DFT results

formula	symmetry	measured	method	result
NiRh2	P63/mmc	-	DFT (r2SCAN)	ρ_calc 11.26 g/cm^3; energy relative to competing phases 66 meV atom⁻¹; cohesive energy (E_coh) 5.11 eV per atom; total DOS at the Fermi energy 1.31 per eV per atom
Zn₂Hf₄N₃	P3̄m1	-	DFT (r2SCAN)	ρ_calc 11.87 g/cm^3; energy relative to competing phases 106 meV atom⁻¹; cohesive energy (E_coh) 6.02 eV per atom; total DOS at the Fermi energy 0.33 per eV per atom
SnGe₈	P3̄	-	r2SCAN+rVV10	ρ_calc 5.42 g/cm^3; energy relative to competing phases 19 meV atom⁻¹; cohesive energy (E_coh) 3.98 eV per atom
SrO (strontium monoxide)	P6₃/mmc	SrO (Fm-3m): cohesive energy 5.2 eV per atom (atomization enthalpy at 298 K, from measured heats, thermochemical cycle); SrO (rock-salt, Fm-3m): density 5.1 g/cm³	DFT (r2SCAN)	ρ_calc 5.03 g/cm^3; cohesive energy (E_coh) 5.26 eV per atom